HgZnSeS (space group Cc)
functional: PBEsol
ΔE_f: -0.47 eV/atom

aluminum monosulfide (space group Fmm2)
functional: RPA@r2SCAN
ΔE_f: -1.18 eV/atom

In2AuAlSb2P2 (space group P1)
functional: r2SCAN
ΔE_f: -0.19 eV/atom

Sb5AlN3P3 (space group P3m1)
functional: PET-OMat-S (machine-learned potential)
ΔE_f: 0.23 eV/atom